According to r2SCAN with HSE06 band edges + a hydrogenic model with r2SCAN's band mass, Zr on the Zn site in ZnInGaO4 in R3m, No. 160 (remark: less sure for a partly filled d or f shell; the host's gap may be too narrow) has an ε(+2/+1) − E_v of 2.92 eV, an E_c − ε(+2/+1) of 0.11 eV, an ε(+1/0) − E_v of 3.00 eV and an E_c − ε(+1/0) of 0.03 eV.

According to ωB97X-D3(BJ), the pre-reaction complex of the gas-phase reaction CH3CH2OH + Si(O)(OSiH3)3 → CH3CHOH + Si(OH)(OSiH3)3 (doublet; second reactant: a molecular model of a non-bridging oxygen, which is an Si-O radical; surface modeled: silica) has a carbon–hydrogen distance for the bond that the reaction cleaves of 1.10 Å, a C-H MBO (bond broken on reaction) of 0.95, an O-H internuclear distance for the bond formed in going from reactants to products of 2.84 Å and a Mayer bond index of the O-H bond that the reaction creates of 0.00.

At the r2SCAN+rVV10 level, PCl3 adsorbed on α-cristobalite SiO2(101) with 4.9 single silanols per nm² (coverage 0.61 per nm², intact) shows a distortion energy of the surface on adsorption of 0.04 eV, a ΔE_def of the adsorbate of 0.01 eV, an adsorbate-surface interaction energy E_int at the adsorbed geometry of -0.50 eV, an E_ads,nl (nonlocal dispersion part of the adsorption energy) of -0.26 eV, a zero-point vibrational energy difference upon adsorption of 0.01 eV and a harmonic wavenumber of the highest-frequency adsorbate mode of 501 cm-1.

At the HSE06 level, Zr diffusing interstitially in A-type La2O3 (path: the lowest for long-range travel within one plane, charge +4) (remark: not checked against measurements) shows a migration barrier E_m of 1.28 eV, a migration volume ΔV_m = ∂E_m/∂P of 5.4 Å^3, a rate of change of the diffusion barrier with equibiaxial tensile strain in the (001) plane of -101 meV/%, a lowest (signed) strain coefficient of the migration energy among orientations, under uniaxial tension along [100] of -57 meV/% and a largest (most positive) strain coefficient of the migration energy among orientations, under uniaxial tension along [100] of 15 meV/%.

At the optB88-vdW//rev-vdW-DF2 level, the reaction MoCl4(g) + 2/3 (CH3)2NNH2(g) → Mo(s) + 4/3 HCN(g) + 4 HCl(g) (remark: this method missed its lab check, putting depositions too far uphill) shows an electronic reaction energy ΔE_r of 2.68 eV, a free energy of reaction, ΔG_r, at 200 °C and a partial pressure of 1 bar for each gas of -0.16 eV, a free energy of reaction, ΔG_r, at 300 °C and a partial pressure of 1 bar for each gas of -0.65 eV and a free energy of reaction, ΔG_r, at 400 °C and a partial pressure of 1 bar for each gas of -1.14 eV.

At the ωB97M-V//r2SCAN+rVV10 level, the reaction Hf(OCH3)* + F* + Si(CH3)3(OCH3)(g) → Hf(OCH3)2* + SiF(CH3)3(g) at a top Hf atom (originally bonded to 5 F and 1 O) on amorphous HfO2 with 6.7 F per nm² (1.19 nm² cell) (remark: not checked against measurements; one patch of a glass that a learned potential made; the surface is metastable, as it has a lower form) shows an energy change on ligand uptake of -0.51 eV.

According to rev-vdW-DF2 with spin-orbit coupling, a 5-layer stack of MoS2 in AbA BcB CbC BaB AbA stacking (stacking listed bottom to top, anions in uppercase) (remark: not checked against measurements) has a ⟨φ⟩_2 − ⟨φ⟩_1 (layer averages of the electrostatic potential at the atoms, numbered from the lowest layer) of -53.0 mV, a ⟨φ⟩_3 − ⟨φ⟩_2 (layer averages of the electrostatic potential at the atoms, numbered from the lowest layer) of -1.2 mV, a ⟨φ⟩_4 − ⟨φ⟩_3 (layer averages of the electrostatic potential at the atoms, numbered from the lowest layer) of -61.8 mV and a ⟨φ⟩_5 − ⟨φ⟩_4 (layer averages of the electrostatic potential at the atoms, numbered from the lowest layer) of -10.2 mV.

At the HSE06-D3(BJ)//r2SCAN+rVV10 level, the reaction O-H* + MoOCl4 → O-MoOCl3* + HCl on a-Ta2O5 (4.7 OH/nm²) (1.27 nm² periodic slab model) (remark: r2SCAN+rVV10 missed its lab check on barriers; a lower path may exist; a proton moves first, over the path's highest saddle; one patch of a glass that a learned potential made; the slab has a lower form) shows a transition-state energy of a proton's move on adsorption (relative to the separated reactants) of -1.40 eV.

According to ωB97M-V/C-PCM//B3LYP-D4 with no outer waters, the aqueous-phase conversion of [Y(H2O)8]³⁺ to [Y(SO4)(H2O)7]⁺ by uptake of SO4²⁻ and loss of H2O (ligand, in any protonation state: sulfate) (remark: the same calculation in ωB97M-V/SMD missed its lab check) has a log K for binding at 25 °C of 20.7.

According to rev-vdW-DF2, the reaction Ni(tmeda)* → Ni(CH3N(CH2)CH2CH2N(CH3)CH3)* + H* on Al/Ni-terminated NiAl(110) (tmeda: tetramethylethylenediamine) (remark: this method puts whole depositions too far uphill) has a ΔE_r (each adsorbed species calculated separately) of 0.43 eV.

According to PBEsol, a single Ru adatom on the Ta_0.75Ir_0.25 top layer of Ta(110) (remark: the same calculation in r2SCAN+rVV10 missed its lab check on metal adatoms; the added element's arrangement is assumed) has a ΔE_ads from the free atom (negative = exothermic) of -7.189 eV.

According to ωB97M-V/SMD//B3LYP-D4, the cleavage of the B–O bond in the borosilicate glass model cluster B(OH)2-OSi(OH)3 by aqueous H3PO4 (with 2 extra explicit water molecules and 1 M etchant, via an associative route) (remark: this method missed its lab check; the change with temperature is unreliable) has a free energy of activation ΔG_act (80 °C, max. rise from reactants or any prior minimum) of 65.8 kJ mol⁻¹, a log₁₀(k_TST/s⁻¹) per bond (80 °C, [etchant] = 1 M) of 3.1, a free energy of activation ΔG_act (160 °C, max. rise from reactants or any prior minimum) of 82.5 kJ mol⁻¹ and a log₁₀(k_TST/s⁻¹) per bond (160 °C, [etchant] = 1 M) of 3.0.

At the rev-vdW-DF2 level, a parallel two-layer stack with ZrS2 (AbC) below and PtSe2 (AbC) above (atomic planes listed from the bottom, A/B/C for anions, layers strained to share one in-plane unit cell) (remark: not checked against measurements; sensitive to the choice of valence shells) shows a distance from the top atomic plane of the lower layer to the bottom atomic plane of the upper layer of 2.879 Å.

According to optB88-vdW//rev-vdW-DF2, CO2 adsorbed on Si-terminated MnP-type RhSi(011) (axes b < a < c) (remark: the same calculation in rev-vdW-DF2 missed its lab check on binding energies) has a ΔG of adsorption at 200 °C and a pressure of 10 Pa, harmonic adsorbate model of 0.39 eV, a ΔG of adsorption at 300 °C and a pressure of 10 Pa, harmonic adsorbate model of 0.63 eV and a ΔG of adsorption at 400 °C and a pressure of 10 Pa, harmonic adsorbate model of 0.87 eV.

According to transition-state theory on optB88-vdW//r2SCAN+rVV10, the reaction O-H* + WCl5 → O-WCl4* + HCl on a-Al2O3 (7.2 OH/nm²) (surface cell area 1.11 nm², p = 10 Pa) (remark: r2SCAN+rVV10 missed its lab check on sticking probabilities; a lower path may exist; includes a surface proton's move; one patch of a glass that a learned potential made; the adsorbed molecule has a nearly broken bond; the slab has a lower form; with estimated vibrations) has a log10 of the site-normalized net reaction rate in s⁻¹ at 150 °C, with competing channels neglected of 4.0, a log10 of the site-normalized net reaction rate in s⁻¹ at 250 °C, with competing channels neglected of 4.1, a log10 of the site-normalized net reaction rate in s⁻¹ at 350 °C, with competing channels neglected of 4.0 and a log10 of the site-normalized net reaction rate in s⁻¹ at 450 °C, with competing channels neglected of 4.0.

At the rev-vdW-DF2 level, CHCNH/Rh(111) shows a total net Bader charge summed over the adsorbate atoms of -0.44 e, an adsorption-induced work function change at a coverage of one adsorbate per 1.01 nm² of -0.49 eV and a highest adsorbate normal-mode frequency (harmonic approximation) of 3330 cm-1.

At the ωB97M-V//ωB97X-D3(BJ) level, the gas-phase dissociative electron attachment e⁻ + BCl(NMe2)2 → BCl(NMe2)⁻ + NMe2 (remark: not checked against measurements) shows a 0 K thermochemical limit for the reaction of 4.18 eV.

According to HSE06 on r2SCAN geometries, an O atom (bonded to 1 In and 3 Ga at 1.85 to 2.61 Å) in amorphous indium gallium zinc oxide with an atomic ratio of In:Ga:Zn = 1:2:1 (sample 1, generated by quenching, no defect introduced) (remark: such values missed their lab check; a learned potential made the glass) has an oxygen-17 quadrupolar coupling C_Q of 4.52 MHz.

At the r2SCAN + Boltzmann transport with a constant relaxation time level, LaRuGe3 in I4mm, No. 107 (r²SCAN geometry) (remark: this method missed its lab check on Hall coefficients for a constant mean free path) shows an ordinary R_H at 295 K (H ∥ a, low-field limit, negative if electron-like) of 2.15 ×10⁻¹⁰ m³/C, a weak-field ordinary Hall constant at 295 K for a c-axis field (positive if hole-like) of 3.81 ×10⁻¹⁰ m³/C and an ordinary R_H at 295 K (low-field limit, directional average, negative if electron-like) of 2.71 ×10⁻¹⁰ m³/C.

According to TASK on r2SCAN+rVV10 geometries, a shorted FeCAP made of (001)-oriented Pca21 HfO2 and (111)-oriented, titanium-terminated TiN electrodes (thickness: 8 cation planes, electrodes: TiN (B1) strained to the film, model: abrupt single-domain, P reference: cubic fluorite) (remark: not checked against measurements) has an out-of-plane internal field E_int in the film (positive if parallel to the polarization) of -0.1 MV/cm.

According to LAK on r2SCAN geometries, an In atom (bonded to 5 O; to 6 O without the defect; 2.24 Å from the defect) at an O vacancy holding one H (charge -1; as H on metal; the missing O was bonded to 3 In; nearest metals Ga at 1.6 Å, In at 2.1 Å, In at 2.1 Å, In at 2.2 Å and In at 3.9 Å) in amorphous indium gallium zinc oxide with an atomic ratio of In:Ga:Zn = 10:1:1 (remark: such values missed their lab check, which had only other elements; a learned potential made the glass; it may ionize in a larger cell; metals trap two of the electrons, and in HSE06 such forms are almost never as stable as charge +1) has a ¹¹⁵In quadrupolar coupling constant C_Q of -253 MHz.

According to ωB97M(2) with measured sublimation enthalpies, the Ru(CH2CHCHCH2)(CO)3/H2O process for Ru, Ru(CH2CHCHCH2)(CO)3(g) + 11 H2O(g) → Ru(s) + 7 CO2(g) + 14 H2(g) (remark: the same calculation in ωB97M-V missed its lab check) has a change in enthalpy on reaction, ΔH, at 298 K of 3.39 eV.

At the r2SCAN+rVV10 level, the reaction H* + H* → H2(g) (recombinative desorption) at two bonded surface atoms (Al-H and N-H) on otherwise clean AlN(10-10) (1.23 nm² cell) (remark: not checked against measurements) shows a reaction energy ΔE_r to the isolated products of 1.71 eV, a pre-desorption reaction energy (to adsorbed products) of 1.43 eV and a desorption energy E_des (gaseous product) of 0.28 eV.

At the r²SCAN level, a vacant B site next to C on the B site in c-BN (charge state -2) (remark: such values missed their lab check, which had only other elements) shows an initial-state B 1s core-level shift (CLS) in binding energy vs. pristine bulk, mean over 2 atoms 2.1 Å from the defect centre of -1.33 eV, an initial-state B 1s core-level shift (CLS) in binding energy vs. pristine bulk, mean over 2 atoms 2.2 Å from the defect centre of -1.56 eV, an initial-state B 1s core-level shift (CLS) in binding energy vs. pristine bulk, mean over 4 atoms 3.3 Å from the defect centre of -1.80 eV and an initial-state shift in B 1s core-electron binding energy (ΔCEBE) from its perfect-crystal value, for a single atom 3.8 Å from the defect center of -1.82 eV.

At the HSE06 on r2SCAN geometries level, an In atom (bonded to 6 O; 4.00 Å from the defect) at interstitial H (charge -1; as a hydroxyl; nearest metals In at 2.4 Å, In at 2.7 Å, In at 2.7 Å, In at 2.7 Å and In at 2.8 Å) in a-InZnO (In:Zn = 5:1) (remark: such values missed their lab check, which had only other elements; a learned potential made the glass; it may ionize in a larger cell; metals trap two of the electrons, and in HSE06 such forms are almost never as stable as charge +1) shows a ¹¹⁵In quadrupolar coupling constant C_Q of -205 MHz.

At the r2SCAN-D4//ωB97X-D3(BJ) level, the gas-phase dissociative electron attachment e⁻ + MoCl4(OiPr) → MoCl3(OiPr)⁻ + Cl (remark: not checked against measurements) shows a 0 K thermochemical limit for the reaction of 0.52 eV.

According to RPBE//rev-vdW-DF2, the reaction MoCl5* → MoCl4* + Cl* on Si-terminated Mo3Si(110) precovered with 5.2 I per nm² (1.35 nm² cell) (remark: any barrier to entering the layer is left out) has a transition-state energy relative to the gas-phase reactant of 0.06 eV.

According to TASK, interstitial H atom in the vicinity of the a-HfO2/a-InGa3Zn2O8 interface (6.0 Å from interface 2 in a-HfO2, bonded to 1 O for q = +1 and to 2 Hf for q = -1) (remark: one site in one model; one charge is only metastable; not converged with the cell's size; the same calculation in HSE06 missed its lab check) has a +1/0 CTL referenced to the VBM of amorphous InGa3Zn2O8 of 5.08 eV and a +1/-1 CTL referenced to the VBM of amorphous InGa3Zn2O8 of 2.98 eV.

According to r2SCAN+rVV10, Ru 2-atom cluster on dimerized Ge(100)-(2×1) carrying a single H on every dimer atom (lowest-energy motif found, surface reactions not excluded) (remark: may include a change of the surface itself; it reacts with the surface, and a lower structure may well be missing) has a shortest Ru-Ru bond length in the cluster of 2.61 Å, a shortest distance to a surface H atom of 1.57 Å, a Σq_Bader over the cluster atoms of 0.06 e, a net Hirshfeld spin moment of the cluster of 0.0 μ_B and a cluster adhesion energy referenced to the unrelaxed gas-phase cluster in its supported shape (positive means bound) of 6.89 eV.

At the r2SCAN+rVV10 with HSE06 band edges level, Ta on the Mo site in 2H-MoSe2 in P6_3/mmc, No. 194 (remark: a further charge may be stable; this method missed its lab check) shows a highest stable charge q of 0.00 e and a minimum stable charge q_min of -1 e.

According to rev-vdW-DF2, CH3I/Cu(111), clean surface (intact molecule, surface coverage 1.14 nm^-2) (remark: the same calculation in r2SCAN+rVV10 missed its lab check) has an adsorption energy E_ads (negative = exothermic) of -0.58 eV.

According to r2SCAN+rVV10, one Rh atom on free-standing monolayer 1H-MoS2 with three empty S columns about one ring (remark: not checked against measurements; assumes that the spin changes freely; leaving the opening costs more) has a through-plane migration barrier across the sheet from the landing site of 0.96 eV.